Simulation summary

Task: estimate the r2SCAN meta-GGA result for Na2Nb4O11 (Cm).
Answer: net spin moment 0.00 μ_B/atom

Task: estimate the r2SCAN+rVV10 result for ZnAl4TcS8 (R-3m, No. 166).
Answer: net spin moment 0.07 μ_B/atom

Task: estimate the r2SCAN+U result for CrTc3O6 (P1, No. 1).
Answer: G-modulus 100 GPa and Young's modulus 262 GPa

Q: What does GGA-PBE give for cadmium metagermanate (CdGeO3) (C2/c, No. 15)?
A: The net spin moment is 0.00 μ_B/atom.

Q: What does r2SCAN meta-GGA give for KAuSe (Cmcm, No. 63)?
A: The net spin moment is 0.00 μ_B/atom.

Q: What does HSE06 hybrid DFT give for ZnZrF6 (Fm-3m)?
A: The calculated band gap is 8.86 eV.

Q: What does HSE06 hybrid DFT give for Yb2Zr3O8 (C2/m, No. 12)?
A: The calculated smallest valence-to-conduction band separation at the same k-point is 1.21 eV.

Q: What does r2SCAN meta-GGA give for Ca2Lu2O5 (R3m, No. 160)?
A: The E_form is -3.41 eV/atom.